Compound; Space group; Case; Functional; Remark; Result
Mg1 Pb3 Se2 Te2; R3m; neutral lead antisite on the tellurium site (next to 6 Pb), 32-atom cell; PBEsol; doubtful: the moment doesn't fit the electron count, so bands are partly filled on this k-mesh; "theoretical max. energy gap near EF 0.229 eV; theoretical E_LUMO − E_HOMO 0.000 eV"
Ca2 I6 Mn1; -; cobalt at the manganese position in a sheet, 1 in 4; PBEsol; doubtful; theoretical max. energy gap near EF 0.980 eV
wolframite InTaO4; -; germanium at the tantalum position, 1 in 4; PBEsol+SOC; -; "theoretical max. energy gap near EF 3.075 eV; theoretical E_LUMO − E_HOMO 0.000 eV"
Li1 Mn1 O4; Cmcm; neutral missing manganese atom, 48-atom cell; HISS; -; "theoretical max. energy gap near EF 1.077 eV; theoretical E_LUMO − E_HOMO 0.657 eV; net magnetic moment of the simulation cell (spin only) 5 μB; maximum local spin moment 0.811 μB"
K2 O4 Zn3; C2/c; -; HSE06; -; "theoretical max. energy gap near EF 3.122 eV; theoretical E_LUMO − E_HOMO 3.122 eV"
Cu2CdSnTe4; I-42m; Na substituting for Cd, 1 in 4; r2SCAN+D3(BJ)-ATM; -; "theoretical max. energy gap near EF 0.269 eV; theoretical E_LUMO − E_HOMO 0.000 eV"
Cs3GeF7; P4/mbm; K substituting for Cs (10-fold site), 8.33% K; HSE06; -; "theoretical max. energy gap near EF 6.840 eV; theoretical E_LUMO − E_HOMO 6.840 eV"
Al5 In1 P2 Sb4; P1; zinc at the indium position, 1 in 4; r2SCAN; -; "theoretical max. energy gap near EF 0.712 eV; theoretical E_LUMO − E_HOMO 0.000 eV"